DFT results

formula & symmetry & case & theory & remark & result \\
\hline
Ru & P6$_3$/mmc, hexagonal & (0001) cleavage with Be replacing Ru atoms at the fracture plane, 3.95 Be atoms/nm² (1 per 4 primitive surface cells), charge-neutral supercell, cleaved between atomic layers 2.13 Å apart & RPBE on rescaled r²SCAN geometries & not checked against measurements & change in the rigid work of separation per Be atom (from the pure crystal's) -0.73 eV; peak traction (in rigid separation, estimated at r2SCAN's peak opening) 31.9 GPa; relative change in the peak traction (from the pure crystal's, estimated at r2SCAN's peak opening) -8.6 % \\
Rh & Fm$\bar{3}$m, cubic & (111) cleavage with Be replacing Rh atoms at the fracture plane, 4.0 Be atoms/nm² (1 per 4 primitive surface cells), charge-neutral supercell, cleaved between atomic layers 2.19 Å apart & DFT (r2SCAN) & not checked against measurements & change in the rigid work of separation per Be atom (from the pure crystal's) 0.05 eV; peak traction (in rigid separation) 34.3 GPa; relative change in the peak traction (from the pure crystal's) -0.7 % \\
Cu & Fm$\bar{3}$m, cubic & (111) cleavage with Be replacing Cu atoms at the fracture plane, 4.52 Be atoms/nm² (1 per 4 primitive surface cells), charge-neutral supercell, cleaved between atomic layers 2.06 Å apart & r²SCAN+rVV10 on r²SCAN geometries & not checked against measurements & change in the rigid work of separation per Be atom (from the pure crystal's) 0.11 eV; peak traction (in rigid separation, estimated at r2SCAN's peak opening) 24.7 GPa; relative change in the peak traction (from the pure crystal's, estimated at r2SCAN's peak opening) 2.9 % \\